Calculations on the tetragonal CdIn2GeP4 (102) surface in I-42m (slab: large) with the study of adsorption in HSE06 (starting from r2SCAN+rVV10's structures) yield an E_ads(H) from HSE06 of -0.27 eV.

Calculations on hexagonal Hf3AgC2 in P6_3/mmc with r²SCAN (remark: the magnetic order is undecided) yield a maximum atomic magnetic moment μ_max of 0.03 μB, a magnetization of 0.03 T and an absolute DOS spin polarization at EF of 6 %.

With r²SCAN, we obtain for a dilute Cu solute in hexagonal Co3Ni in P6_3/mmc a copper heat of solution of 0.27 eV, a solution energy of Cu at the solubility limit of 0.27 eV, a misfit volume of Cu of 1.3 Å³ and a ΔH_sol(saturation) − ΔH_sol(elemental reference) of 0.00 eV.

With r²SCAN, we obtain for hexagonal Nb2In2C in P6_3/mmc a ρ of 7.99 g/cm³, a cohesive energy of 5.48 eV per atom and an electronic DOS g(EF) of 0.416 per eV per atom.

Calculations on the orthorhombic HfNiCu2 (010) surface in Pmmn (without spin polarization) with r²SCAN yield a specific surface energy of 1.94 J/m2.

With r²SCAN, we obtain for tetragonal Mn2Pd5I in P-4m2 a shear modulus of 21 GPa and a Young modulus of 54 GPa.

With r2SCAN+rVV10, we obtain for the (10-14) surface of Ca2TeSe in R-3m an ionisation energy of 4.70 eV.

Calculations on a H interstitial defect (H_i) in monoclinic GaAl2P3 in Cc with r²SCAN (remark: may include the filling of a band) yield a H–host binding energy for a single guest atom of -2.08 eV.

With r2SCAN+rVV10, we obtain for the orthorhombic ThSi (130) surface in Cmcm a vacuum work function of 3.21 eV.

Calculations on the tetragonal Li2MgSiSe4 (101) surface in I-4 with r²SCAN yield a specific surface energy of 0.50 J/m2.

Calculations on Li2TlCa4InO8 in P2 with HSE yield a computed band-gap energy of 3.37 eV.

With DD-r2SCANH, we obtain for MgSc4Al6O16 in C2/m a DD-r2SCANH minimum direct gap minus fundamental gap of 0.07 eV.

With HSE, we obtain for cubic Cs2CaHgF6 in Fm-3m a computed minimum vertical gap between the valence and conduction bands of 5.84 eV and a computed band gap in the presence of spin-orbit coupling of 5.37 eV.

With an optimally tuned hybrid with spin-orbit coupling, we obtain for monoclinic LiSr3AlSb2Se2 in P2/m a computed band-gap energy of 1.27 eV.

Calculations on Tl2ReTc3O16 in I-4 with HSE yield a computed band gap in the presence of spin-orbit coupling of 1.00 eV.

Calculations on the tetragonal MnFeCo2 (001) surface in P4/nmm with r²SCAN yield a vacuum work function of 3.73 eV.

Calculations on a neutral Sr vacancy in Sr8O7 in Fm-3m (Sr-rich) with r²SCAN yield an E_f of 1.34 eV.

Calculations on MgHgSn2P4 in I-4 with r2SCAN+rVV10 yield an average volume per atom of 24.9 Å^3/atom.

Calculations on BeGa2SiN4 in I-4 with GGA-PBEsol yield a B0 of 208 GPa.

Calculations on triclinic Na7EuBe8SiO4(AsO4)7 in P1 with r²SCAN yield an average volume per atom of 12.2 Å^3/atom.

With r2SCAN+rVV10, we obtain for Ho2Sn2O7 in Fd-3m a shear modulus of 107 GPa and a Young modulus of 271 GPa.

Calculations on cubic KF in Fm-3m with GGA-PBEsol yield a B0 of 33 GPa. Measurements on KF (Fm-3m) find a bulk modulus of 30.5 GPa.

Calculations on cubic Mg3Pd20Si6 in Fm-3m with r²SCAN yield an average volume per atom of 15.1 Å^3/atom.

Calculations on cubic Ba2CeOsO6 in Fm-3m with r²SCAN yield a magnetization M of 0.00 μ_B/atom.

Calculations on triclinic In2Ga8As9P in P1 with HSE yield a computed band-gap energy of 1.33 eV.

With r²SCAN, we obtain for orthorhombic Ni3Pt6InSn2Sb6 in Cmcm a B0 of 136 GPa.

Calculations on the spinel ZnSc2Se4 (100) surface with r²SCAN yield a specific surface energy of 0.51 J/m2.

Calculations on orthorhombic HfTiNbSnB5 in Cmcm with r²SCAN yield a ρ of 7.86 g/cm³, a formation energy with respect to competing phases of 105 meV atom⁻¹, a cohesive energy of 6.56 eV per atom and an electronic DOS g(EF) of 0.20 per eV per atom.

Calculations on triclinic Zn6Sn5SiSb3As9 in P1 (without spin polarization) with r2SCAN+rVV10 yield a formation energy of -0.18 eV per atom.

With HSE, we obtain for monoclinic Cd2Al2O5 in Cc a computed band-gap energy of 2.85 eV.

With HSE, we obtain for rhombohedral MgSc2O4 in R3m a computed minimum vertical gap between the valence and conduction bands of 5.92 eV, a ρ of 3.58 g/cm³ and a formation energy with respect to competing phases of 58 meV atom⁻¹.

Calculations on tetragonal Lu3Mg2GaGe2O12 in I4_1/a with r²SCAN yield a B0 of 158 GPa.